First-principles data

[HSE06] NaMnF3 (P1, No. 1): computed minimum direct band gap = 4.53 eV, theoretical density = 3.34 g/cm³; vs measured: NaMnF3 (Pnma): density = 3.492 g/cm³ (X-ray density)
[r2SCAN] Ca6Bi2O9 (P2, No. 3): computed minimum direct band gap = 2.94 eV
[HSE06] Cs2CaBr4 (I4/mmm, No. 139): computed minimum direct band gap = 5.64 eV
[r²SCAN+rVV10] Tl2SiCl6 (P63mc): computed minimum direct band gap = 3.76 eV
[r2SCAN] Pb(OH)2 (Fdd2, No. 43): computed minimum direct band gap = 4.08 eV
[r²SCAN+U] Zn2CoSbO6 (R3, No. 146): computed minimum direct band gap = 2.83 eV
[PBE] Cs4EuAl2Te6 (C2/m, No. 12): computed minimum direct band gap = 0.49 eV
[HSE06] Th2HfTe7 (P21/m, No. 11): computed minimum direct band gap = 1.13 eV
[HSEsol] MgAl2Se4 spinel: computed minimum direct band gap = 2.60 eV, theoretical density = 4.31 g/cm³, energy relative to the most stable decomposition products = 20 meV atom⁻¹
[r²SCANh] RaTiO3 (Pm-3m, No. 221): computed minimum direct band gap = 2.83 eV, computed band gap with SOC = 2.60 eV, theoretical density = 8.12 g/cm³, energy relative to the most stable decomposition products = 31 meV atom⁻¹
[HSE06] NaCdO (P4/nmm): computed minimum direct band gap = 2.32 eV, theoretical density = 3.77 g/cm³, energy relative to the most stable decomposition products = 177 meV atom⁻¹
[HSE06] PbCdOCl2 (C2/m, No. 12): computed minimum direct band gap = 3.80 eV
[HSE06] RbBeVO4 (F-43m, No. 216): computed minimum direct band gap = 5.12 eV
[HSE06] NaCdOF (P4/nmm): computed minimum direct band gap = 3.52 eV
[HSE06] K2Zn2W3O12 (P1, No. 1): computed minimum direct band gap = 5.74 eV
[HSEsol] KMgP (P-43m, No. 215): computed minimum direct band gap = 2.02 eV, theoretical density = 2.07 g/cm³, energy relative to the most stable decomposition products = 227 meV atom⁻¹